DFT results

compound & case & method & remark & Zr 3d BE shift vs. ZrF4(g) (solid from EF, gas from E_vac) [eV] \\
\hline
TiN(111)/o-Hf0.5Zr0.5O2/TiN(111) capacitor with 5.6 excess O atoms/nm² & Zr atom (bonded to 6 O at 2.10 to 2.41 Å and 1 C at 2.17 Å; bonded to the added C; 2.7 Å into the orthorhombic Hf0.5Zr0.5O2 from the electrode's outer plane that the polarization points away from) at C on O's site (1.4 Å outside the electrode's outer plane that the polarization points away from) in a stack & PBEsol ΔSCF on r2SCAN geometries & atoms' shifts narrowly missed their lab check; one small model of the interface; the oxide has a head-to-head domain wall; a final state screened by an electron from the metal, up to 1 eV under the poorly screened one; the oxide's binding energies are probably too high & -9.52 \\
m-ZrO2(010) with TiN(001) top and bottom electrodes and 5.5 additional O atoms per nm² & Zr atom (bonded to 7 O at 2.12 to 2.38 Å; 3.3 Å into the monoclinic ZrO2(010) from the electrode's outer plane) in a stack & PBEsol ΔSCF on r2SCAN geometries & atoms' shifts narrowly missed their lab check; one small model of the interface; a final state screened by an electron from the metal, up to 1 eV under the poorly screened one; the oxide's binding energies are probably too high & -8.91 \\
Pt(111)/amorphous ZrO2/Pt(111) stack & Zr atom (bonded to 6 O at 2.04 to 2.45 Å and 1 Pt at 2.81 Å; 2.8 Å into the amorphous ZrO2 from the electrode's outer plane) in a stack & r2SCAN ΔSCF & atoms' shifts narrowly missed their lab check; one small model of the interface; the oxide's binding energies are probably too high & -9.75 \\